an index that was given by hand predicts that monoclinic AuCa₄ (space group C2/m) (gap: HSE06) (remark: with an index that was given by hand) has a mask's difference in best focus between two pitches of 10.5 nm, a thickness for an optical density of 3 at 193 nm of 79 nm, a contrast of the mask's dense lines of 95.4 %, a film's refractive index n at 193 nm of 1.20 and a film's extinction coefficient k at 193 nm of 1.41.

an index that was given by hand predicts that B2 iron monosilicide (gap: HSE06) (remark: with an index that was given by hand) has a mask's difference in best focus between two pitches of 8.7 nm, a thickness for an optical density of 3 at 193 nm of 47 nm, a contrast of the mask's dense lines of 98.5 %, a film's refractive index n at 193 nm of 6.20 and a film's extinction coefficient k at 193 nm of 1.89.

Meep, on r²SCAN gives hexagonal InPrPt (space group P6̄2m) (gap: HSE06) a mask's difference in best focus between two pitches of 11.2 nm and a contrast of the mask's dense lines of 94.0 %.

Meep, on r²SCAN predicts that HfCuGeAs (space group P4/nmm) (gap: HSE06) has a mask's difference in best focus between two pitches of 6.9 nm and a contrast of the mask's dense lines of 93.8 %.

Meep, on PBEsol gives rhombohedral Er₂Rh₃Si (space group R3̄m) (gap: HSE06) a mask's difference in best focus between two pitches of 8.0 nm and a contrast of the mask's dense lines of 93.9 %.

an index that was given by hand predicts that rhombohedral N₈Sc₃Ti₅ (space group R3̄m) (gap: HSE06) (remark: with an index that was given by hand) has a mask's difference in best focus between two pitches of 7.0 nm, a thickness for an optical density of 3 at 193 nm of 70 nm, a contrast of the mask's dense lines of 99.4 %, a film's refractive index n at 193 nm of 2.20 and a film's extinction coefficient k at 193 nm of 1.50.

an index that was given by hand gives V2GaC (space group P63/mmc) (gap: HSE06) (remark: with an index that was given by hand) a mask's difference in best focus between two pitches of 5.7 nm, a thickness for an optical density of 3 at 193 nm of 66 nm, a contrast of the mask's dense lines of 98.4 %, a film's refractive index n at 193 nm of 2.00 and a film's extinction coefficient k at 193 nm of 1.59.

Meep, on r²SCAN+D4 predicts that gray arsenic (space group R3̄m) (gap: HSE06) has a mask's difference in best focus between two pitches of 14.2 nm and a contrast of the mask's dense lines of 91.4 %.

Meep, on r²SCAN gives tetragonal Ag₃Sc₄Zn (space group P4/mmm) (gap: HSE06) a mask's difference in best focus between two pitches of 6.9 nm and a contrast of the mask's dense lines of 94.5 %.

Meep, on r²SCAN+rVV10 with the gap of HSE06 gives monoclinic Ba₅Cd₂O₂Sb₄ (space group C2/m) (gap: HSE06) a mask's difference in best focus between two pitches of 10.3 nm and a contrast of the mask's dense lines of 94.6 %.

Meep, on PBEsol predicts that orthorhombic ordered Zr₀.₂₅Ti₀.₇₅N (space group Cmmm) (gap: HSE06) has a mask's difference in best focus between two pitches of 5.5 nm and a contrast of the mask's dense lines of 98.1 %.

Meep, on r²SCAN+rVV10 predicts that cubic BiCdPt (space group F4̄3m) (gap: HSE06) has a mask's difference in best focus between two pitches of 12.5 nm and a contrast of the mask's dense lines of 92.9 %.

Meep, on r²SCAN gives Fe6CoAl (space group R-3m) (gap: HSE06) a mask's difference in best focus between two pitches of 8.1 nm and a contrast of the mask's dense lines of 96.3 %.

Meep, on r²SCAN gives tetragonal PW₃ (space group I4̄2m) (gap: HSE06) a mask's difference in best focus between two pitches of 5.7 nm and a contrast of the mask's dense lines of 95.4 %.

Meep, on r²SCAN predicts that tetragonal GaPPd₅ (space group P4/mmm) (gap: HSE06) has a mask's difference in best focus between two pitches of 6.0 nm and a contrast of the mask's dense lines of 97.8 %.

an index that was given by hand gives orthorhombic Bi₃Ca₃Pt₂ (space group Cmcm) (gap: HSE06) (remark: with an index that was given by hand) a mask's difference in best focus between two pitches of 12.8 nm, a thickness for an optical density of 3 at 193 nm of 54 nm, a contrast of the mask's dense lines of 92.8 %, a film's refractive index n at 193 nm of 1.07 and a film's extinction coefficient k at 193 nm of 2.08.

Meep, on r²SCAN+rVV10 gives orthorhombic Er₂In₂NiSn₄ (space group Cmmm) (gap: HSE06) a mask's difference in best focus between two pitches of 13.5 nm and a contrast of the mask's dense lines of 92.3 %.

Meep, on r²SCAN gives tetragonal AgIn₂Y (space group I4/mmm) (gap: HSE06) a mask's difference in best focus between two pitches of 14.6 nm and a contrast of the mask's dense lines of 93.2 %.

an index that was given by hand gives ScHfN2 (space group R-3m) (gap: HSE06) (remark: with an index that was given by hand) a mask's difference in best focus between two pitches of 10.5 nm, a thickness for an optical density of 3 at 193 nm of 81 nm, a contrast of the mask's dense lines of 100 %, a film's refractive index n at 193 nm of 4.10 and a film's extinction coefficient k at 193 nm of 1.19.

Meep, on r²SCAN gives B2 PtSc (gap: HSE06) a mask's difference in best focus between two pitches of 9.0 nm and a contrast of the mask's dense lines of 92.1 %.

Meep, on r²SCAN gives hexagonal iron germanide (space group P6/mmm) (gap: HSE06) a mask's difference in best focus between two pitches of 8.6 nm and a contrast of the mask's dense lines of 93.1 %.

an index that was given by hand predicts that YSc4S6 (space group Cmcm) (gap: HSE06) (remark: with an index that was given by hand) has a mask's difference in best focus between two pitches of 13.5 nm, a thickness for an optical density of 3 at 193 nm of 57 nm, a contrast of the mask's dense lines of 98.8 %, a film's refractive index n at 193 nm of 3.60 and a film's extinction coefficient k at 193 nm of 1.71.

Meep, on r²SCAN with the gap of HSE06 gives monoclinic AsSb₃Sn₂Zn₂ (space group C2) (gap: HSE06) a mask's difference in best focus between two pitches of 12.9 nm and a contrast of the mask's dense lines of 92.3 %.

Meep, on r²SCAN predicts that hexagonal B₂Ir₃Y (space group P6/mmm) (gap: HSE06) has a mask's difference in best focus between two pitches of 6.1 nm and a contrast of the mask's dense lines of 98.5 %.